Compound	System	Theory	Remark	Result
SiO2 on Si(001) under 1.5% biaxial tension	Si atom (bonded to 4 O at 1.53 to 1.70 Å; 1.5 Å from the defect's centre; 4.0 Å into the amorphous SiO2 from the interface) at an O dangling bond (backed by one Si) (charge -1; 5.5 Å into the amorphous SiO2 from the interface) in a stack	PBEsol ΔSCF on HSE06 geometries	atoms' shifts narrowly missed their lab check; one small model of the interface; the frozen core made Si's shifts 12% too large in test molecules	Si 2p core-level shift relative to the same atom in the defect-free structure -2.56 eV; initial-state contribution to the Si 2p core-level shift relative to the same atom without the defect -2.46 eV; final-state component of the Si 2p CLS vs. the same atom in the defect-free cell -0.10 eV
4H-SiC(11-20) surface covered with nitrided SiO2	Si atom (bonded to 4 O at 1.61 to 1.62 Å; 5.6 Å into the amorphous SiO2 from the interface) in a stack	r2SCAN ΔSCF on HSE06 geometries	atoms' shifts narrowly missed their lab check; one small model of the interface; the frozen core made Si's shifts 12% too large in test molecules; includes this model's interface dipole	ΔBE(Si 2p) vs. the 4H-SiC interior mean 2.76 eV
Si	B_Si-C_i complex, charge +1, atom: Si with 1 C at 2.05 Å, 3 Si at 2.35 to 2.40 Å and 1 B at 2.65 Å, 2.0 Å from the defect	r2SCAN ΔSCF	such values missed their lab check; one k-point can split like atoms by about 0.3 eV; the frozen core may make Si's shifts 10 to 20% too large	Si 2p core-level shift (CLS) referenced to the ideal bulk crystal 1.12 eV; Si 2p initial-state CLS vs. defect-free bulk 1.11 eV; screening contribution to the Si 2p binding-energy shift with respect to the pristine crystal 0.01 eV